When LiTi3Te6 [P-31m, no. 162] is calculated with LDA, the density is 6.37 g/cm³, the energy above competing phases is 6 meV/atom and the states at Fermi level is 0.58 per eV per atom. When Ga2SnTe [I-42d] is calculated with r2SCAN, the density is 5.35 g/cm³, the energy above competing phases is 36 meV/atom and the cohesive energy is 2.99 eV/atom. When cubic CaZrF6 [Fm-3m] is calculated with r2SCAN, the density is 2.63 g/cm³, the energy above competing phases is 37 meV/atom and the cohesive energy is 5.72 eV/atom. We ran r2SCAN on ZrNiIr [P6_3/mmc, no. 194] and found that its density is 12.66 g/cm³, its energy above competing phases is -11 meV/atom, its cohesive energy is 6.53 eV/atom and its states at Fermi level is 0.53 per eV per atom. We ran r2SCAN on MnAu3Al [P2_1/m, no. 11] and found that its density is 13.62 g/cm³, its energy above competing phases is 9 meV/atom, its cohesive energy is 3.74 eV/atom and its states at Fermi level is 0.26 per eV per atom. When K2BaO2 [P-3m1, no. 164] is calculated with r2SCAN, the density is 3.87 g/cm³, the energy above competing phases is 40 meV/atom and the cohesive energy is 3.65 eV/atom. When La6FePb2 [Fm-3m] is calculated with r2SCAN, the density is 7.61 g/cm³, the energy above competing phases is 29 meV/atom, the cohesive energy is 4.19 eV/atom and the states at Fermi level is 0.69 per eV per atom. We ran rev-vdW-DF2 on CsAu3Se2 [P-3m1, no. 164] and found that its density is 8.10 g/cm³ and its energy above competing phases is -18 meV/atom. When Sc4CoNi2 [R-3m, no. 166] is calculated with revTPSS, the density is 4.97 g/cm³ and the states at Fermi level is 0.50 per eV per atom. We ran r2SCAN+rVV10 on Al4SnSb2Te [I-42m, no. 121] and found that its density is 4.19 g/cm³, its energy above competing phases is 42 meV/atom and its cohesive energy is 3.50 eV/atom. When LaGaBiSb [C2221] is calculated with r2SCAN, the density is 7.70 g/cm³, the energy above competing phases is 28 meV/atom, the cohesive energy is 3.65 eV/atom and the states at Fermi level is 0.17 per eV per atom. When LiSbTeO6 [R3] is calculated with r2SCAN, the density is 5.92 g/cm³, the energy above competing phases is 20 meV/atom and the cohesive energy is 4.02 eV/atom.